Calculated properties

Formula; System; Theory; Remark; Electronic reaction energy [eV]; Reaction free energy with each gas at 1 bar (200 °C) [eV]; Reaction free energy with each gas at 1 bar (300 °C) [eV]; Reaction free energy with each gas at 1 bar (400 °C) [eV]
the reaction Mo(acac)3(g) + 3/2 Si2H6(g) → Mo(s) + 3 SiH3OC(CH3)(CHC(CH3)(O))(g); acac: acetylacetonate; RPBE//rev-vdW-DF2; this method missed its lab check, putting depositions too far uphill; 0.12; -0.29; -0.39; -0.49